Computed values

According to RPBE//rev-vdW-DF2, the reaction Al(CH3CH(CH2)CH3)2(CH2CHCH2)* → Al(CH3CH(CH2)CH3)2* + CH2CHCH2* on Al/Co-terminated CoAl(110) (remark: a bond is so stretched that an adsorbate may be little more than its pieces; the program warned about an electronic state; no saddle, as the path falls straight to the products; the top lies below the separated reactants or products) has a proposed-path barrier height above the adsorbed initial state of -0.03 eV.
At the rev-vdW-DF2 level, NiF₂_ad → NiF_ad + F_ad on δ-Ni₂Si (100) (Ni-terminated, axes b < a < c) (remark: this method missed its lab check; a pose with a barely broken bond is lower; no saddle, as the path falls straight to the products) shows a proposed-path barrier height above the adsorbed initial state of 0.01 eV.